First-principles data

SevenNet-0 (machine-learned potential) run on rock salt ScSb (#225) finished: longitudinal sound velocity vl (polycrystalline) = 3.631 km s⁻¹, transverse wave speed cT in a polycrystalline solid = 1.562 km s⁻¹, elastic Debye temperature θD = 177.7 K
HSEsol run on Sc6As4TeS (C2/m), +1% uniaxial strain along [001] finished: average DOS within approximately ±0.4 eV of the Fermi level = 0.284 states/eV per atom
PBEsol run on NaCN (Cc), at 0.5 GPa finished: V/N = 15.8 Å^3/atom
LDA run on BaCaRuInO₆ (#216) (remark: not the ground state) finished: magnetic moment = 0.28 μB/atom